Computed values

DFT-LDA predicts that RuIr2Si6 (I4/mmm) has an electronic density of states near the Fermi level (within about 0.2 eV) of 0.437 states/eV per atom.
DFT (PBE) gives HfNb4C5 (R-3m) (+1.2% biaxial strain in the (0001) plane) (remark: doubtful) an electronic density of states near the Fermi level (within about 0.2 eV) of 0.247 states/eV per atom.
DFT (PBE) predicts that tetragonal perovskite monostrontium ruthenate (I4/mcm) (+2% uniaxial strain along [110]) has an electronic density of states near the Fermi level (within about 0.2 eV) of 0.466 states/eV per atom, a spin polarisation of the electronic states near the Fermi level of -34.02 %, a maximum spin magnetic moment on a single atom of 1.299 μB, an energy difference ΔE with respect to the unstrained lattice of 3.312 meV per atom and a uniaxial stress (tension positive) of 4.297 GPa. Experiment gives unstrained SrRuO3 (perovskite, Pnma) an ordered moment of 1.4 μB (for Ru, neutron diffraction).
r2SCAN meta-GGA gives Ti2ZrMoC4 (C2/m) (-0.5% biaxial strain in the (001) plane) an electronic density of states near the Fermi level (within about 0.2 eV) of 0.326 states/eV per atom, an energy difference ΔE with respect to the unstrained lattice of 1.083 meV per atom and a direction-averaged in-plane stress σip (positive for tension) of -3.071 GPa.